{"compound": "MoOBr₄", "space_group": "I4", "method": "LDA", "atomic volume [Å³ per atom]": 22.5}
{"compound": "CrCo2PdN", "space_group": "P4/mmm", "system": "+2.4% uniaxial strain along [001]", "method": "LAK", "net magnetization [μ_B/atom]": 1.49}
{"compound": "Co₃CuInBi", "space_group": "P3m1", "method": "SevenNet-l3i5 (machine-learned potential)", "formation energy per atom [eV atom⁻¹]": 0.29}
{"compound": "Lu₆In₂N", "space_group": "Fm3̄m", "system": "using the Sc₆In₂N cell parameters", "method": "PBEsol", "mean NN distance [Å]": 2.428, "average distance from the Lu site to the atoms in its nearest-neighbour shell [Å]": 2.221}